formula & symmetry & method & result & measured \\
\hline
sodium zinc orthosilicate & #7 & DFT (r2SCAN) & density 3.39 g/cm³; energy above competing phases -19 meV/atom; cohesive energy 4.80 eV/atom & density 3.4 g/cm³ (single crystal) \\
Cs2GeBr2F4 & #139 & DFT (PBEsol) & density 4.36 g/cm³ & - \\
alpha-lithium boronitride & - & DFT (r2SCAN) & density 1.78 g/cm³; energy above competing phases -200 meV/atom; cohesive energy 4.37 eV/atom & Li3BN2 (α, tetragonal, P42212): density 1.75 g/cm³ (experimental density) \\
beta-oxovanadium(V) phosphate & - & r2SCAN+rVV10 & density 3.33 g/cm³; energy above competing phases 6 meV/atom; cohesive energy 5.72 eV/atom & - \\
β-indium sesquiselenide & - & r2SCAN+rVV10 & density 6.09 g/cm³; energy above competing phases 14 meV/atom; cohesive energy 3.34 eV/atom & In2Se3 (hexagonal): density 5.8 g/cm³ (298 K); In2Se3 (phase not stated): cohesive energy 3.05 eV per atom (heats of formation) \\
InGeTe3 & #148 & r2SCAN+rVV10 & density 5.95 g/cm³; energy above competing phases -39 meV/atom; cohesive energy 3.11 eV/atom & - \\
oxonium nitrate & #146 & r2SCAN+D3 & density 1.86 g/cm³; energy above competing phases 9 meV/atom & (H3O)NO3 (solid, Pna21): density 1.764 g/cm³ (194 K) \\
TiNi2Ga2 & I4/mmm & DFT (PBE) & density 7.27 g/cm³; energy above competing phases 174 meV/atom; cohesive energy 4.33 eV/atom; states at Fermi level 0.46 per eV per atom & - \\
Pa4Ge3 & #220 & DFT (r2SCAN) & density 11.51 g/cm³; cohesive energy 5.72 eV/atom; states at Fermi level 1.414 per eV per atom & - \\
SrI2 & Pbcn & r2SCAN+rVV10 & density 4.09 g/cm³; cohesive energy 3.53 eV/atom & SrI2 (Pbca): density 4.549 g/cm³ (298 K), cohesive energy 3.23 eV per atom (heats of formation) \\
BiInCs & #129 & r2SCAN+rVV10 & density 6.04 g/cm³; cohesive energy 2.42 eV/atom; states at Fermi level 0.34 per eV per atom & - \\
ScZrTe2 & P-6m2 & DFT (PBEsol) & density 6.83 g/cm³; states at Fermi level 0.82 per eV per atom & - \\